DFT-HSE06 run on MoPd4 in #166 finished: lowest zone-center optical phonon frequency (negative if imaginary) = 52.91 1/cm